Simulation summary

Task: estimate the r²SCAN result for Li4Ag4Au (space group I4/mmm, no. 139).
Answer: formation energy -0.24 eV/atom

Task: estimate the r2SCAN+rVV10 result for PaHTe2 (space group R3m, no. 160).
Answer: hole mass (in the ab plane) 2.1 m_e and hole mass (along c) 0.47 m_e

Q: What does r²SCAN give for Li2AgScF6 (space group R3)?
A: The nearest neighbours (Li–F) is 1.90 Å, the nearest neighbours (Sc–F) is 2.01 Å and the nearest neighbours (Ag–F) is 2.34 Å.

Task: estimate the r2SCAN+SOC result for Li2Bi(CO3)(PO4) (space group P21, no. 4).
Answer: valence spin splitting 3 meV, conduction spin splitting 69 meV and conduction spin splitting coefficient α 0.90 eV Å

Q: What does r²SCAN give for Ta6Nb3Mo (space group P21/m, no. 11)?
A: The electrons per atom (filled shells, Ta 5d) is 4.0, the band centre from the Fermi level (filled shells, Ta 5d) is -1.77 eV, the electrons per atom (filled shells, Nb 4d) is 4.3, the band centre from the Fermi level (filled shells, Nb 4d) is -1.72 eV, the electrons per atom (filled shells, Mo 4d) is 5.3 and the band centre from the Fermi level (filled shells, Mo 4d) is -1.98 eV.

Task: estimate the r2SCAN+rVV10 result for GdInBr6 (space group C2).
Answer: mean Bader basin volume (Gd) 17.0 Å³, mean Bader basin volume (In) 15.1 Å³ and mean Bader basin volume (Br) 38.2 Å³

Q: What does r²SCAN give for SrCu6Sn2 (space group P4/mmm, no. 123)?
A: The reflectance (450 nm) is 54 %, the reflectance (550 nm) is 63 %, the reflectance (633 nm) is 63 % and the reflectance (650 nm) is 64 %.

Task: estimate the r²SCAN result for MgZr3Pd12 (space group P4/mmm, no. 123).
Answer: field gradient Vzz (Mg) 0.19 ×10²¹ V/m², field gradient's asymmetry (Mg) 0.00, quadrupole coupling size (Mg) 0.930 MHz and highest NQR line (Mg) 0.279 MHz

Task: estimate the r²SCAN result for Mn2IrN (space group P-6m2, no. 187).
Answer: volume 11.3 Å³/atom

Task: estimate the r²SCAN result for iron sulfarsenide (space group Pmn21, no. 31).
Answer: largest spin moment within a sphere 1.06 μB, mean spin splitting in the top 1 eV of filled states 0.079 eV, mean spin splitting in the bottom 1 eV of empty states 0.066 eV, largest spin polarisation of a current 18 % and best other order less best altermagnet 3.3 meV per magnetic atom

Task: estimate the r2SCAN+rVV10 result for Ag2MnSbSe4 (space group Pmn21, no. 31).
Answer: magnetisation 0.22 T and spin polarisation at Fermi level 11 %

Task: estimate the r2SCAN+rVV10 shifted to the HSE06 gap result for LiTlSnTe2 (space group C2/m, no. 12).
Answer: computed onset above band gap 0.53 eV, onset of direct absorption at 10 per μm 1.87 eV, direct absorption at 589 nm 22 per μm and efficiency of an ideal solar cell 0.5 μm thick by direct absorption 16.5 %

Q: What does r2SCAN+U give for TlMnGaF6 (space group P312, no. 149)?
A: The volume is 16.8 Å³/atom.

Q: What does r²SCAN give for Zr3Cu2Zn (space group Cmmm, no. 65)?
A: The quadrupole coupling size (Zn) is 0.517 MHz and the highest NQR line (Zn) is 0.148 MHz.

Q: What does r²SCAN give for FeRhIr2 (space group I4/mmm, no. 139)?
A: The states at the Fermi level per eV per atom of its element (Fe 3d) is 0.57, the states at the Fermi level per eV per atom of its element (Rh 4d) is 0.58 and the states at the Fermi level per eV per atom of its element (Ir 5d) is 0.74.

Q: What does r²SCAN give for ZrTi2Nb (space group P4/mmm, no. 123)?
A: The interband ε2 (3 eV) is 16 and the interband ε2 (5 eV) is 11.